First-principles data

## Au$_{4}$In$_{3}$Sb$_{3}$ (P3m1)
r2SCAN results
mean density of states in a window of roughly ±0.2 eV centred on E$_{F}$: 0.343 states/eV per atom

## Fe2NiZnN (P4/mmm)
AM05 results
mean density of states in a window of roughly ±0.2 eV centred on E$_{F}$: 0.727 states/eV per atom
near-E$_{F}$ spin polarization: -20.51 %
highest spin moment of any atom: 1.737 μ_B

## Pt$_{7}$Co (Fm$\bar{3}$m), in the Ru$_{7}$Co lattice
PBEsol+SOC results
mean density of states in a window of roughly ±0.2 eV centred on E$_{F}$: 1.313 states/eV per atom
highest spin moment of any atom: 1.821 μ_B
maximum absolute m$_{orb}$ over all atomic sites: 0.032 μ_B

## PdCo$_{3}$GeSi$_{3}$ (R3), under 20 GPa pressure
r2SCAN results
mean density of states in a window of roughly ±0.2 eV centred on E$_{F}$: 0.395 states/eV per atom

## Ag$_{7}$Cu (P4/mmm), under biaxial strain of -1% in the (110) plane
mBEEF results
mean density of states in a window of roughly ±0.2 eV centred on E$_{F}$: 0.265 states/eV per atom

## Au3PO6 (Cmmm)
PBEsol results
remark: doubtful
mean density of states in a window of roughly ±0.2 eV centred on E$_{F}$: 0.239 states/eV per atom

## Fe$_{3}$Ni$_{7}$ (C2/m)
PBEsol results
remark: doubtful: the average over energy may be far from the value at the Fermi level itself, and can even change the other way
mean density of states in a window of roughly ±0.2 eV centred on E$_{F}$: 0.846 states/eV per atom

## Hf$_{4}$ZnGaN$_{2}$ (P$\bar{6}$m2)
optB88-vdW results
mean density of states in a window of roughly ±0.2 eV centred on E$_{F}$: 0.315 states/eV per atom

## PbCd$_{2}$SnTe$_{4}$ (Pmmm)
mBEEF results
mean density of states in a window of roughly ±0.2 eV centred on E$_{F}$: 0.169 states/eV per atom

## Fe$_{3}$Ni$_{5}$ (P4/mmm)
PBEsol results
mean density of states in a window of roughly ±0.2 eV centred on E$_{F}$: 0.774 states/eV per atom
near-E$_{F}$ spin polarization: -46.64 %
highest spin moment of any atom: 2.554 μ_B
magnetocrystalline anisotropy K per atom (K > 0 for an easy axis): -0.012 meV per atom
MCA energy density (+ easy axis, − easy plane): -0.183 MJ/m³
μ$_{orb}$ of the most magnetic element: 0.051 μ_B

## CoCuAs (F$\bar{4}$3m)
LDA results
mean density of states in a window of roughly ±0.2 eV centred on E$_{F}$: 0.838 states/eV per atom
⟨v$_{F}$⟩: 4.443 10⁵ m/s

## Re$_{4}$Fe$_{2}$PtNi$_{3}$ (P4mm)
r2SCAN-L results
mean density of states in a window of roughly ±0.2 eV centred on E$_{F}$: 0.959 states/eV per atom
near-E$_{F}$ spin polarization: 7.04 %
highest spin moment of any atom: 2.088 μ_B

## Ag4Co (Ibam), +1.5% uniaxial strain along [100], other dimensions held
HSE06 results
mean density of states in a window of roughly ±0.2 eV centred on E$_{F}$: 0.263 states/eV per atom
near-E$_{F}$ spin polarization: -6.22 %
highest spin moment of any atom: 2.184 μ_B

## Zn$_{3}$Lu$_{4}$Ga (P4/mmm)
r2SCAN results
mean density of states in a window of roughly ±0.2 eV centred on E$_{F}$: 0.572 states/eV per atom

## AsSb2Te4 (R-3m)
r2SCAN+SOC results
mean density of states in a window of roughly ±0.2 eV centred on E$_{F}$: 0.482 states/eV per atom

## ordered Sn$_{0.5}$Ge$_{1.5}$Pb$_{3}$ (I$\bar{4}$m2), under biaxial strain of +3% in the (001) plane
BLYP results
mean density of states in a window of roughly ±0.2 eV centred on E$_{F}$: 0.263 states/eV per atom

## CoNi$_{2}$Cd (P4/mmm)
PBEsol+SOC results
mean density of states in a window of roughly ±0.2 eV centred on E$_{F}$: 0.979 states/eV per atom
highest spin moment of any atom: 1.769 μ_B
maximum absolute m$_{orb}$ over all atomic sites: 0.083 μ_B

## Lu$_{6}$Al$_{2}$O (Fm$\bar{3}$m), in the Lu$_{6}$In$_{2}$O lattice
r2SCAN results
mean density of states in a window of roughly ±0.2 eV centred on E$_{F}$: 0.810 states/eV per atom

## PdNi$_{3}$S$_{4}$ (P$\bar{4}$3m)
r2SCAN results
mean density of states in a window of roughly ±0.2 eV centred on E$_{F}$: 1.002 states/eV per atom

## HgMn$_{3}$S$_{2}$Te$_{2}$ (Cm), in the HgZn$_{3}$S$_{2}$Te$_{2}$ lattice
r2SCAN results
mean density of states in a window of roughly ±0.2 eV centred on E$_{F}$: 0.264 states/eV per atom
near-E$_{F}$ spin polarization: -63.64 %
highest spin moment of any atom: 4.426 μ_B

## Ni$_{2}$Pt (P$\bar{3}$m1), in the Ir$_{2}$Pt lattice
LDA results
mean density of states in a window of roughly ±0.2 eV centred on E$_{F}$: 1.965 states/eV per atom
⟨v$_{F}$⟩: 2.343 10⁵ m/s
near-E$_{F}$ spin polarization: -77.94 %
highest spin moment of any atom: 0.805 μ_B

## TiNi$_{2}$Ga (P4/mmm)
HSEsol results
mean density of states in a window of roughly ±0.2 eV centred on E$_{F}$: 0.488 states/eV per atom
⟨v$_{F}$⟩: 3.804 10⁵ m/s
polycrystalline shear modulus in the Voigt-Reuss-Hill approximation: 66.57 GPa
Young's modulus E in the Hill approximation: 177.5 GPa
elastic modulus C$_{11}$: 241.8 GPa
elastic modulus C$_{12}$: 166.6 GPa

## Pt$_{5}$S (C2/m)
r2SCAN results
mean density of states in a window of roughly ±0.2 eV centred on E$_{F}$: 0.791 states/eV per atom
polycrystalline shear modulus in the Voigt-Reuss-Hill approximation: 53.93 GPa
Young's modulus E in the Hill approximation: 149.2 GPa
Poisson's ratio (Voigt–Reuss–Hill average): 0.383
isotropic aggregate V$_{P}$: 4.005 km s⁻¹
transverse wave speed c$_{T}$ in a polycrystalline solid: 1.742 km s⁻¹

## Sc3PtGa5 (P-62m)
r2SCAN results
mean density of states in a window of roughly ±0.2 eV centred on E$_{F}$: 0.228 states/eV per atom